DFT results

ordered Zr$_{0.5}$Ti$_{0.5}$B$_{2}$ (space group P6/mmm) by derived from the RPA on formation and cohesion (on PBEsol's orbitals) => negative of the RPA specific enthalpy of formation 3.325 kJ/g
B$_{2}$C$_{2}$Y (space group P4/mbm) by derived from the RPA on formation and cohesion (on PBEsol's orbitals) => negative of the RPA specific enthalpy of formation 1.959 kJ/g
FeB-type NiY (space group Pnma) by derived from the RPA on formation and cohesion (on PBEsol's orbitals) => negative of the RPA specific enthalpy of formation 0.489 kJ/g